Calculated properties

| formula | system | theory | remark | result |
|---|---|---|---|---|
| bare (0001) face of ruthenium | reaction Ru(EtCp)2 → C14H17Ru* + H* (by C-H scission; Ru(EtCp)2 = bis(ethylcyclopentadienyl)ruthenium) at a full inhibitor layer of CF3C2H4SH (bound by CF3C2H4SH → C3H4SF3* + ½ H2; 5.7 per nm²), 1.57 nm² cell, gas at 10 Pa | transition-state theory on optB88-vdW//r2SCAN+rVV10 | not checked against measurements; from a constrained structure, not a true saddle; the final products' energy is unknown; with estimated vibrations | log10 of the net rate per site in s⁻¹ at 150 °C, ignoring competing reactions -75.4; log10 of the net rate per site in s⁻¹ at 250 °C, ignoring competing reactions -61.3; log10 of the net rate per site in s⁻¹ at 350 °C, ignoring competing reactions -51.7 |
| model native oxide of Cu: Cu2O(100), bridging OH coverage 5.6 per nm² | reaction O-H* + HfCl4 → O-HfCl3* + HCl at a full inhibitor layer of 3-hexyne (bound by hexyne + H* → C6H11*; 2.8 per nm²), 1.43 nm² cell, gas at 10 Pa | transition-state theory on HSE06-D3(BJ)//r2SCAN+rVV10 | not checked against measurements; a higher saddle may lie on the way; an unconfirmed saddle; the rate leaves out the wait in a deeper state, so may be far too fast; with estimated vibrations | log10 of the net rate per site in s⁻¹ at 150 °C, ignoring competing reactions 2.1; log10 of the net rate per site in s⁻¹ at 250 °C, ignoring competing reactions 3.5; log10 of the net rate per site in s⁻¹ at 350 °C, ignoring competing reactions 3.0 |
| amorphous MoO3 with 4.1 OH/nm² (model of the native oxide on Mo) | reaction O-H* + Ru(PhEt)(Et-chd) → O-Ru(PhEt)(Et-chd·H)* (Ru(PhEt)(Et-chd) = (1-ethyl-1,4-cyclohexadiene)(ethylbenzene)ruthenium), 1.46 nm² cell, gas at 10 Pa | transition-state theory on rev-vdW-DF2//r2SCAN+rVV10 | this method missed its lab check on sticking probabilities; a lower path may exist; an upper limit; from a constrained structure, not a true saddle; one patch of a glass that a learned potential made; the product can fall back, so it assumes a further step that takes 1 s; with estimated vibrations | log10 of the net rate per site in s⁻¹ at 150 °C, ignoring competing reactions -8.0; log10 of the net rate per site in s⁻¹ at 250 °C, ignoring competing reactions -4.3; log10 of the net rate per site in s⁻¹ at 350 °C, ignoring competing reactions -4.8; log10 of the net rate per site in s⁻¹ at 450 °C, ignoring competing reactions -6.2 |
| rutile SnO2(110) with 4.7 nm⁻² terminal OH and 4.7 nm⁻² bridging OH | reaction Ru(tmm)(CO)3 → Ru(tmm)(CO)2* + CO (Ru(tmm)(CO)3 = tricarbonyl(trimethylenemethane)ruthenium), 1.29 nm² cell, gas at 10 Pa | transition-state theory on optB88-vdW//r2SCAN+rVV10 | r2SCAN+rVV10 missed its lab check on sticking probabilities; sensitive to the slab's thickness; with estimated vibrations | log10 of the net rate per site in s⁻¹ at 150 °C, ignoring competing reactions -11.1; log10 of the net rate per site in s⁻¹ at 250 °C, ignoring competing reactions -8.9; log10 of the net rate per site in s⁻¹ at 350 °C, ignoring competing reactions -7.4; log10 of the net rate per site in s⁻¹ at 450 °C, ignoring competing reactions -6.3 |
| GaN(0001) with a mixed 3:1 OH:H2O termination, one group on every top Ga atom | reaction O-H* + HfCl4 → O-HfCl3* + HCl, 1.05 nm² cell, gas at 10 Pa | transition-state theory on ωB97M-V//r2SCAN+rVV10 | r2SCAN+rVV10 missed its lab check on sticking probabilities; a lower path may exist; includes a surface proton's move; other bonds change too; the polar slab has an unscreened field; the slab has a lower form | log10 of the net rate per site in s⁻¹ at 150 °C, ignoring competing reactions 4.2; log10 of the net rate per site in s⁻¹ at 250 °C, ignoring competing reactions 4.1; log10 of the net rate per site in s⁻¹ at 350 °C, ignoring competing reactions 4.1; log10 of the net rate per site in s⁻¹ at 450 °C, ignoring competing reactions 4.0 |
| bare (111) face of iridium | reaction MoCl5 → MoCl4* + Cl* at a full inhibitor layer of aniline (bound by aniline → aniline*; 1.3 per nm²), less one molecule per cell,, 1.59 nm² cell, gas at 10 Pa | transition-state theory on r2SCAN+rVV10 | not checked against measurements; the product can fall back, so it assumes a further step that takes 1 s; with estimated vibrations | log10 of the net rate per site in s⁻¹ at 250 °C, ignoring competing reactions 0.2; log10 of the net rate per site in s⁻¹ at 400 °C, ignoring competing reactions 0.3; log10 of the net rate per site in s⁻¹ at 550 °C, ignoring competing reactions 0.4 |
| bare (0001) face of cobalt | reaction MoCl5 → MoCl4* + Cl* at a full inhibitor layer of trimethoxy(propyl)silane (bound by Si(nPr)(OMe)3 → SiC6H15O3* + ½ H2; 1.4 per nm²), less one molecule per cell,, 1.47 nm² cell, gas at 10 Pa | transition-state theory on r2SCAN+rVV10 | not checked against measurements; an unconfirmed saddle; its electronic state is in doubt; other bonds change too; the product can fall back, so it assumes a further step that takes 1 s; with estimated vibrations | log10 of the net rate per site in s⁻¹ at 250 °C, ignoring competing reactions 2.8; log10 of the net rate per site in s⁻¹ at 400 °C, ignoring competing reactions 2.2; log10 of the net rate per site in s⁻¹ at 550 °C, ignoring competing reactions 1.8 |
| fluorine-functionalized amorphous HfO2 at a coverage of 6.7 F/nm² | reaction [C6H7N]* + HfCl4 → [C6H7N]·HfCl4 at a full inhibitor layer of aniline (bound by aniline → aniline*; 3.3 per nm²), less one molecule per cell,, 1.19 nm² cell, gas at 10 Pa | transition-state theory on HSE06-D3(BJ)//r2SCAN+rVV10 | not checked against measurements; one patch of a glass that a learned potential made; the slab has a lower form; with estimated vibrations | log10 of the net rate per site in s⁻¹ at 150 °C, ignoring competing reactions -7.4; log10 of the net rate per site in s⁻¹ at 250 °C, ignoring competing reactions -2.3; log10 of the net rate per site in s⁻¹ at 350 °C, ignoring competing reactions 0.2 |